hydroxylated monoclinic ZrO2(-111), with 4.5 bridging OH per nm², surface Zr atom (bonded to 6 O, and to N of the adsorbate; 1.5 Å below the adsorbate-free surface's top heavy atom) beside intact adsorbed NMe3, coverage 0.75 per nm² by r2SCAN+rVV10 => shortest Zr–O bond length 2.06 Å, longest Zr–O bond 2.35 Å, Zr–N(ads) bond length 2.57 Å